Formula & Symmetry & Functional & Remark & Lowest photon energy with direct absorption coefficient α$_{dir}$ ≥ 1 μm⁻¹ [eV] & Calculated absorption edge offset above E$_g$ [eV] & Lowest photon energy with direct absorption coefficient α$_{dir}$ ≥ 10 μm⁻¹ [eV] & 589 nm absorption coefficient due to k-conserving transitions [per μm] & Ideal solar cell efficiency η (thickness L = 0.5 μm, direct absorption) [%] \\
\hline
orthorhombic SrVOF$_5$ & Pbcm, #57 & r2SCAN shifted to the HSE06 gap & - & 5.18 & 0.05 & 6.46 & 0.00 & 0.0 \\
monoclinic Rb$_3$Na$_2$ReO$_6$ & C2/m, #12 & r2SCAN shifted to the HSE06 gap & - & 3.90 & 0.27 & 4.32 & 0.00 & 0.1 \\
trigonal YInSnCl$_6$ & P312, #149 & r2SCAN+rVV10 shifted to the HSE06 gap & - & 4.08 & 0.06 & 4.49 & 0.00 & 0.0 \\
trigonal Cs$_2$KCl$_3$ & P$\bar{3}$m1, #164 & r2SCAN+rVV10 shifted to the HSE06 gap & - & 6.33 & 0.04 & 6.80 & 0.00 & 0.0 \\
rhombohedral CuPO$_3$ & R$\bar{3}$, #148 & r2SCAN shifted to the HSE06 gap & - & 3.91 & 0.32 & 4.39 & 0.00 & 0.2 \\
rhombohedral BaGeF$_6$ (barium hexafluorogermanate) & R$\bar{3}$, #148 & r2SCAN shifted to the HSE06 gap & - & 9.15 & 0.44 & 9.65 & 0.00 & 0.0 \\
CaIn2F8 & C2/m & r2SCAN shifted to the HSE06 gap & - & 6.51 & 0.10 & 7.40 & 0.00 & 0.0 \\
orthorhombic SrCuF$_4$ & Cmc2$_1$, #36 & r2SCAN shifted to the HSE06 gap & - & 4.70 & 0.04 & 4.71 & 0.00 & 0.0 \\
monoclinic BiScGeO$_5$ & C2/c, #15 & r2SCAN shifted to the HSE06 gap & - & 4.10 & 0.35 & 4.51 & 0.00 & 0.1 \\
tetragonal ZrO$_2$ (zirconia) & P4/nbm, #125 & r2SCAN shifted to the HSE06 gap & - & 5.78 & 0.09 & 5.92 & 0.00 & 0.0 \\
orthorhombic RbLaBeSe$_3$ & Cmcm, #63 & r2SCAN+rVV10 shifted to the HSE06 gap & - & 3.29 & 0.21 & 3.78 & 0.00 & 2.1 \\
rhombohedral AcGa$_3$(BO$_3$)$_4$ & R32, #155 & r2SCAN shifted to the HSE06 gap & - & 6.78 & 0.54 & 7.59 & 0.00 & 0.0 \\
monoclinic CaCo$_2$(PO$_4$)$_2$ & C2/c, #15 & r2SCAN+U shifted to the HSE06 gap & - & 5.19 & 0.76 & 6.10 & 0.00 & 0.0 \\
tetragonal Gd$_2$VO$_4$(AsO$_4$) & I$\bar{4}$m2, #119 & r2SCAN shifted to the HSE06 gap & - & 5.11 & 0.06 & 5.41 & 0.00 & 0.0 \\
orthorhombic Zn$_2$InTaN$_4$ & Pmn2$_1$, #31 & r2SCAN shifted to the HSE06 gap & - & 3.69 & 0.74 & 4.13 & 0.00 & 0.5 \\
orthorhombic Rb$_4$AuBr$_3$ & Cmmm, #65 & r2SCAN+rVV10 shifted to the HSE06 gap & - & 3.95 & 0.00 & 4.05 & 0.00 & 0.0 \\
orthorhombic BaY$_2$O$_4$ (barium yttrium oxide) & Pnma, #62 & r2SCAN shifted to the HSE06 gap & - & 5.44 & 0.60 & 6.52 & 0.00 & 0.0 \\
low-temperature 2H-barium manganite & - & r2SCAN+U shifted to the HSE06 gap & - & 4.25 & 0.23 & 4.48 & 0.00 & 0.0 \\
SrSO4 & Pnma & r2SCAN shifted to the HSE06 gap & - & 8.67 & 0.92 & 9.33 & 0.00 & 0.0 \\
monoclinic PbP$_2$O$_6$ & P2$_1$/c, #14 & r2SCAN shifted to the HSE06 gap + SOC & - & 5.60 & 0.14 & 5.84 & 0.00 & 0.0 \\
triclinic C$_{11}$H$_{17}$NO$_3$S & P$\bar{1}$, #2 & r2SCAN+rVV10 shifted to the HSE06 gap & - & 5.11 & 0.00 & 5.11 & 0.00 & 0.0 \\
monoclinic CsAsIF$_3$ & C2/m, #12 & r2SCAN shifted to the HSE06 gap & - & 4.42 & 0.23 & 4.92 & 0.00 & 0.0 \\
trigonal CsNaHfBr$_6$ & P$\bar{3}$1c, #163 & r2SCAN+rVV10 shifted to the HSE06 gap & - & 4.75 & 0.03 & 4.84 & 0.00 & 0.0 \\
Sr2SiO4 & P21/m & r2SCAN shifted to the HSE06 gap & - & 6.45 & 0.24 & 7.51 & 0.00 & 0.0 \\
monoclinic TlNdBr$_4$ & C2/c, #15 & r2SCAN+rVV10 shifted to the HSE06 gap & 4f levels left out & 4.62 & 0.16 & 4.69 & 0.00 & 0.0 \\
monoclinic NaTl$_5$I$_6$ & C2/m, #12 & r2SCAN+rVV10 shifted to the HSE06 gap & - & 3.04 & 0.17 & 3.61 & 0.00 & 3.9 \\
Rb3Ce2PuS6 & C2/m & r2SCAN+rVV10 shifted to the HSE06 gap & - & 2.83 & 0.23 & 4.42 & 0.00 & 4.3 \\
monoclinic Cs$_3$RbV$_2$O$_7$ & C2/m, #12 & r2SCAN shifted to the HSE06 gap & - & 5.19 & 0.10 & 5.28 & 0.00 & 0.0 \\
Li2PaPuO6 & R-3 & r2SCAN shifted to the HSE06 gap & - & 2.99 & 0.10 & 4.49 & 0.00 & 3.1 \\
Li2GeF6 & P42/mnm & r2SCAN shifted to the HSE06 gap & - & 9.25 & 0.44 & 9.65 & 0.00 & 0.0 \\
CsClO4 & Pnma & r2SCAN shifted to the HSE06 gap & - & 8.68 & 0.94 & 8.85 & 0.00 & 0.0 \\
monoclinic RbSrPS$_4$ & P2$_1$/m, #11 & r2SCAN+rVV10 shifted to the HSE06 gap & - & 4.15 & 0.47 & 4.70 & 0.00 & 0.0 \\